Calculated properties

When ScIr2Ga4 (space group R-3m) is calculated with r2SCAN+D3(BJ)+SOC, the average DOS within approximately ±0.2 eV of the Fermi level is 0.414 states/eV per atom.
We ran r2SCAN+D3(BJ) on an atomically thin sheet of TaSn2S4Se2 (space group C2/m, monoclinic) (1 layer thick) and found that its average DOS within approximately ±0.2 eV of the Fermi level is 0.185 states/eV per atom.
When a (0001)-oriented surface of NbMo3 (space group R-3m, rhombohedral) (film thickness 4.6 Å) is calculated with r²SCAN, the average DOS within approximately ±0.2 eV of the Fermi level is 1.119 states/eV per atom.
When NbRu5 (space group Cmmm, orthorhombic) is calculated with r²SCAN, the average DOS within approximately ±0.2 eV of the Fermi level is 0.993 states/eV per atom.